First-principles data

We ran r2SCAN+rVV10 on a surface Hf atom (bonded to 6 O, and to O of the adsorbate; 1.6 Å below the adsorbate-free surface's top heavy atom) beside the adsorbed product of the step O-H* + O-Hf(OH)3* → (O)2Hf(OH)2* + H2O (earlier: HfCl4 binds at O-H and loses Cl as HCl, then H2O replaces the grafted group's Cl with OH, releasing HCl (three times)) on monoclinic HfO2(-111) hydroxylated to 2.3 bridged and 2.3 terminal OH groups/nm² (areal coverage of 0.76 per square nanometer) (remark: the product may have lower forms) and found that its min. Hf-O bond distance is 2.04 Å, its max. Hf-O bond distance is 2.32 Å and its r(Hf_surf–O_ads) is 2.30 Å.